Calculated properties

According to DFT-PBE, CsLi2AuS2 [C2/m] has a mean separation ⟨d⟩ between lithium and its 2 closest neighbors of 2.301 angstrom.